First-principles data

- Ba2PtCuAl4 [No. 38]: HSE density of states within about 0.2 eV of the Fermi level 0.403 states/eV per atom